First-principles data

At the HSEsol level, Mg3RhGa2 [Immm] (+2% uniaxial strain along [100]) (remark: doubtful: it relaxed to a cell whose proportions differ from the given one's by over 8%) shows a density of states within about 0.2 eV of the Fermi level of 0.368 states/eV per atom, an energy relative to the unstrained cell of 1.637 meV/atom and a uniaxial stress, positive in tension of 1.065 GPa. According to rev-vdW-DF2, tetragonal CsO2 [I4/mmm] has a density of states within about 0.2 eV of the Fermi level of 2.262 states/eV per atom and a mean Fermi velocity of 0.964 10⁵ m/s. According to PBEsol, trigonal Co₂SnSi₂ [P3̄m1] has a density of states within about 0.2 eV of the Fermi level of 0.404 states/eV per atom, a shear modulus (Hill average) of 50.62 GPa, a Young's modulus (Hill average) of 137.4 GPa, an elastic constant C11 of 201.2 GPa, an elastic constant C12 of 123.2 GPa and an elastic constant C13 of 122.2 GPa. At the r2SCAN+SOC level, TiVC [P21/m] shows a density of states within about 0.2 eV of the Fermi level of 0.730 states/eV per atom. According to AM05, Mn2CoIn [P4mm] has a density of states within about 0.2 eV of the Fermi level of 1.176 states/eV per atom, a mean Fermi velocity of 1.674 10⁵ m/s, a spin polarisation near the Fermi level of 0.28 % and a largest spin moment on one atom of 2.138 μB. At the PBEsol level, cubic MoV₂ [Fd3̄m] shows a density of states within about 0.2 eV of the Fermi level of 0.621 states/eV per atom, a shear modulus (Hill average) of 80.66 GPa, a Young's modulus (Hill average) of 216.7 GPa, an elastic constant C11 of 344.1 GPa, an elastic constant C12 of 173.7 GPa and an elastic constant C44 of 77.74 GPa. At the BEEF-vdW level, hexagonal Lu₄SnC₂P [P6̄m2] shows a density of states within about 0.2 eV of the Fermi level of 0.268 states/eV per atom. According to r2SCAN, Sr2NbO4 [I4/mmm] (at 20 GPa) has a density of states within about 0.2 eV of the Fermi level of 0.349 states/eV per atom. At the r2SCAN level, orthorhombic Rb₂InBi [Cmcm] shows a density of states within about 0.2 eV of the Fermi level of 0.780 states/eV per atom. According to PBEsol, tetragonal SrZn₂PtGe [I4mm] (on the lattice of SrMg2PtGe) has a density of states within about 0.2 eV of the Fermi level of 0.503 states/eV per atom, a Drude plasma energy (mean over directions) of 4.881 eV, a Drude plasma energy (in the basal plane) of 4.331 eV, a Drude plasma energy (along c) of 5.828 eV, a resistivity times mean free path, ρλ (mean over directions) of 14.01 10⁻¹⁶ Ω m² and a resistivity times mean free path, ρλ (in the basal plane) of 15.86 10⁻¹⁶ Ω m². According to r2SCAN, trigonal HfSnO [P3m1] has a density of states within about 0.2 eV of the Fermi level of 0.261 states/eV per atom and a mean Fermi velocity of 7.904 10⁵ m/s. At the LDA level, tetragonal HfZrTa₂Ge₂ [I4mm] shows a density of states within about 0.2 eV of the Fermi level of 0.479 states/eV per atom.